Computed values

When a C atom (in C2H6Si; bonded to 3 H and Si, and to Ta of the surface) of reacted SiMe3Cl (split into C2H6Si (on Ta), CH3 (on Ta) and Cl (on Ta)) on bare θ-TaN(0001), ending in Ta (coverage = 1.12/nm2) is calculated with PBEsol ΔSCF on r²SCAN+rVV10 geometries (remark: its lab check passed, but had no case like this; the surface is metastable, as it has a lower form; other products may be lower), the C 1s core-level binding energy relative to E_F (calibrated against one experimental peak) is 283.91 eV.
When a C atom (in CH3Zn; bonded to 3 H and Zn) of reacted ZnMe2 (split into CH3Zn (on Mo) and CH3 (on Mo)) on bare Mo(110) slab (coverage = 0.89/nm2) is calculated with RPBE ΔSCF on r²SCAN+rVV10 geometries (remark: its lab check passed, but had no case like this; other products may be lower; a charge-transfer final state, so the main line may lie higher), the C 1s core-level binding energy relative to E_F (calibrated against one experimental peak) is 283.02 eV.
We ran r²SCAN ΔSCF on r²SCAN+rVV10 geometries on a C atom (bonded to H, 2 C and Zr; one of 5 alike) of intact adsorbed ZrCp(NMe2)3 on clean (100) surface of germanium with p(2×2) ordering of buckled dimers (coverage = 0.78/nm2) (remark: its lab check passed, but had no case like this; less sure, as electrons probably drifted into a level that the hole pulls down) and found that its C 1s core-level binding energy (CLBE, from the surface's pre-adsorption vacuum level, aligned to one measured peak) is 290.87 eV.
We ran RPBE ΔSCF on r²SCAN+rVV10 geometries on a C atom (in CH3; bonded to 3 H, and to 3 Cu of the surface) of reacted CdMe2 (split into CH3Cd (on Cu) and CH3 (on Cu)) on bare Cu(111) slab (coverage = 1.14/nm2) (remark: its lab check passed, but had no case like this; other products may be lower) and found that its C 1s core-level binding energy relative to E_F (calibrated against one experimental peak) is 283.70 eV.
We ran HSE06 ΔSCF on r²SCAN+rVV10 geometries on a C atom (bonded to 3 F and C; C-F 1.33 to 1.37 Å, C-C 1.52 Å) of intact adsorbed hexafluoroacetylacetone (enol) on fluorinated monoclinic HfO2(001) surface with 7.6 bridging F atoms per nm² (coverage = 0.95/nm2) (remark: its lab check passed, but had no case like this; one of several forms of this termination; the surface is metastable, as it has a lower form; at best metastable, as a reacted form is lower) and found that its C 1s core-level binding energy (CLBE, from the surface's pre-adsorption vacuum level, aligned to one measured peak) is 297.92 eV.
We ran PBEsol ΔSCF on r²SCAN+rVV10 geometries on a C atom (bonded to 3 H and Ga; one of 3 alike) of intact adsorbed GaMe3 on α-quartz SiO2(10-10) with 7.6 vicinal silanols per nm² (coverage 0.76 per nm²) (remark: its lab check passed, but had no case like this) and found that its C 1s core-level binding energy (CLBE, from the surface's pre-adsorption vacuum level, aligned to one measured peak) is 289.01 eV.
We ran r²SCAN ΔSCF on r²SCAN+rVV10 geometries on a C atom (bonded to 3 H and N; one of 6 alike) of intact adsorbed HfCp(NMe2)3 on clean GaAs(110) slab (coverage = 0.74/nm2) (remark: its lab check passed, but had no case like this) and found that its C 1s core-level binding energy (CLBE, from the surface's pre-adsorption vacuum level, aligned to one measured peak) is 290.28 eV.
When a C atom (in C2H6Al; bonded to 3 H and Al) of the adsorbed product of the step AlMe3 → AlMe2* + Me* on bare Pd(111) slab (coverage = 0.95/nm2) is calculated with r²SCAN ΔSCF on r²SCAN+rVV10 geometries (remark: its lab check passed, but had no case like this; the product may have lower forms), the C 1s core-level binding energy relative to E_F (calibrated against one experimental peak) is 283.27 eV.
We ran PBEsol ΔSCF on r²SCAN+rVV10 geometries on a C atom (in a molecule with no bond to the surface; bonded to 3 H and C; one of 2 alike) of intact adsorbed Ru(EtCp)2 on a-Si3N4 surface at coverages of 4.3 nm⁻² for NH2 and 4.3 nm⁻² for NH (coverage = 0.86/nm2) (remark: its lab check passed, but had no case like this; one small patch, and a learned potential made the glass; the surface is metastable, as it has a lower form) and found that its C 1s core-level binding energy (CLBE, from the surface's pre-adsorption vacuum level, aligned to one measured peak) is 289.11 eV.
When a C atom (in CH3; bonded to 3 H, and to Ga of the surface) of reacted SiHMe3 (split into C2H7Si (on N) and CH3 (on Ga)) on clean GaN(10-10) slab (coverage = 1.01/nm2) is calculated with HSE06 ΔSCF on r²SCAN+rVV10 geometries (remark: its lab check passed, but had no case like this; other products may be lower), the C 1s core-level binding energy (CLBE, from the surface's pre-adsorption vacuum level, aligned to one measured peak) is 288.50 eV.
When a C atom (bonded to 3 H and C; one of 8 alike) of intact adsorbed Ti(OiPr)4 on bare Ru(0001) slab (coverage = 0.63/nm2) is calculated with RPBE ΔSCF on r²SCAN+rVV10 geometries (remark: its lab check passed, but had no case like this), the C 1s core-level binding energy relative to E_F (calibrated against one experimental peak) is 284.95 eV.
We ran HSE06 ΔSCF on r²SCAN+rVV10 geometries on a C atom (in C4H12NSi; bonded to 3 H and C; one of 2 alike) of the adsorbed product of the step O-H* + SiH2(NEt2)2 → O-SiH2(NEt2)* + HNEt2 on hydroxylated wurtzite ZnO(10-10), with 3.0 terminal OH, 3.0 bridging OH and 3.0 H2O per nm² (coverage 0.75 per nm²) (remark: its lab check passed, but had no case like this; the product may have lower forms) and found that its C 1s core-level binding energy (CLBE, from the surface's pre-adsorption vacuum level, aligned to one measured peak) is 289.47 eV.
When a C atom (bonded to O and Co, and to Ir of the surface; one of 2 alike) of intact adsorbed CoCp(CO)2 on (2×2) phase of fcc-site O on Ir(111) at 1/4 ML coverage (coverage = 0.98/nm2) is calculated with PBEsol ΔSCF on r²SCAN+rVV10 geometries (remark: its lab check passed, but had no case like this; at best metastable, as a reacted form is lower; a bond of the surface opens), the C 1s core-level binding energy relative to E_F (calibrated against one experimental peak) is 285.91 eV.
When a C atom (bonded to 3 H and C) of intact adsorbed Pt(MeCp)Me3 on bare W(110) slab (coverage = 0.88/nm2) is calculated with r²SCAN ΔSCF on r²SCAN+rVV10 geometries (remark: its lab check passed, but had no case like this; partly dissociated, with a bond stretched by over 18%; at best metastable, as a reacted form is lower), the C 1s core-level binding energy relative to E_F (calibrated against one experimental peak) is 284.85 eV.
When a C atom (in C5MoO5; bonded to O and Mo; one of 2 alike) of the adsorbed product of the step Mo(CO)6 → Mo(CO)5* + CO* on bare Ta(110) slab (coverage = 0.81/nm2) is calculated with PBEsol ΔSCF on r²SCAN+rVV10 geometries (remark: its lab check passed, but had no case like this; the product may have lower forms), the C 1s core-level binding energy relative to E_F (calibrated against one experimental peak) is 285.80 eV.
We ran PBEsol ΔSCF on r²SCAN+rVV10 geometries on a C atom (in C2CoO2; bonded to O and Co; one of 2 alike) of the adsorbed product of the step O-H* + CoCp(CO)2 → O-Co(CO)2* + CpH on surface-hydroxylated (0001) α-Al2O3 (areal density of bridging OH = 15.3 nm⁻²) (coverage = 0.73/nm2) (remark: its lab check passed, but had no case like this; the product may have lower forms; less sure, as electrons probably drifted into a level that the hole pulls down) and found that its C 1s core-level binding energy (CLBE, from the surface's pre-adsorption vacuum level, aligned to one measured peak) is 291.29 eV.
We ran r²SCAN ΔSCF on r²SCAN+rVV10 geometries on a C atom (bonded to 3 H and C; one of 3 alike) of intact adsorbed tBuOH on bare NiSi (010) substrate (Pnma axes, b < a, c) (coverage = 0.89/nm2) (remark: its lab check passed, but had no case like this; the thin slab distorts; the surface is metastable, as it has a lower form; the hole is probably overscreened in this small cell) and found that its C 1s core-level binding energy relative to E_F (calibrated against one experimental peak) is 285.42 eV.
We ran PBEsol ΔSCF on r²SCAN+rVV10 geometries on a C atom (in C4H10N; bonded to 2 H, N and C; one of 2 alike) of the adsorbed product of the step SiH2(NEt2)2 → SiH2(NEt2)* + NEt2* on clean TiN(100) slab (coverage = 0.86/nm2) (remark: its lab check passed, but had no case like this; the program warned about the relaxation's electronic state; the product may have lower forms; the hole is probably overscreened in this small cell) and found that its C 1s core-level binding energy relative to E_F (calibrated against one experimental peak) is 286.18 eV.
We ran PBEsol ΔSCF on r²SCAN+rVV10 geometries on a C atom (in C4H10AlO; bonded to H, O and 2 C) of reacted AlMe2(OiPr) (split into C4H10AlO (on Cu and O) and CH3 (on O)) on clean Cu2O(111) slab (coverage = 0.81/nm2) (remark: its lab check passed, but had no case like this; another termination may be more stable; the surface is metastable, as it has a lower form; includes a rearrangement of the slab; other products may be lower) and found that its C 1s core-level binding energy (CLBE, from the surface's pre-adsorption vacuum level, aligned to one measured peak) is 291.79 eV.
When a C atom (bonded to H and 2 C, and to Zr of the surface) of intact adsorbed MgCp2 on monoclinic ZrO2(-111) hydroxylated to 4.5 bridged OH groups/nm² (coverage = 0.75/nm2) is calculated with PBEsol ΔSCF on r²SCAN+rVV10 geometries (remark: its lab check passed, but had no case like this; partly dissociated, with a bond stretched by over 18%; a bond of the surface opens), the C 1s core-level binding energy (CLBE, from the surface's pre-adsorption vacuum level, aligned to one measured peak) is 288.14 eV.
We ran RPBE ΔSCF on r²SCAN+rVV10 geometries on a C atom (bonded to H and 2 C, and to Ru of the surface; one of 3 alike) of intact adsorbed Pt(MeCp)Me3 on bare RuAl(110) (coverage 1.00 per nm²) (remark: its lab check passed, but had no case like this; partly dissociated, with a bond stretched by over 18%; at best metastable, as a reacted form is lower) and found that its C 1s core-level binding energy relative to E_F (calibrated against one experimental peak) is 283.87 eV.
When a C atom (bonded to H, O and 2 C) of intact adsorbed iPrOH on bare Al(111) slab (coverage = 0.91/nm2) is calculated with RPBE ΔSCF on r²SCAN+rVV10 geometries (remark: its lab check passed, but had no case like this; the hole is probably overscreened in this small cell), the C 1s core-level binding energy relative to E_F (calibrated against one experimental peak) is 287.33 eV.
We ran HSE06 ΔSCF on r²SCAN+rVV10 geometries on a C atom (bonded to 2 H, N and C; one of 6 alike) of intact adsorbed Ta(NtBu)(NEt2)3 on clean (100) surface of silicon with p(2×2) ordering of buckled dimers (coverage = 0.42/nm2) (remark: its lab check passed, but had no case like this; at best metastable, as a reacted form is lower) and found that its C 1s core-level binding energy (CLBE, from the surface's pre-adsorption vacuum level, aligned to one measured peak) is 290.56 eV.
We ran RPBE ΔSCF on r²SCAN+rVV10 geometries on a C atom (in C2H4; bonded to 2 H and C, and to Rh of the surface; one of 2 alike) of the adsorbed product of the step Et* → CH2=CH2* + H* (earlier: Et is adsorbed alone) on bare Rh(111) slab (coverage = 1.01/nm2) (remark: the product may have lower forms) and found that its C 1s core-level binding energy relative to E_F (calibrated against one experimental peak) is 283.76 eV.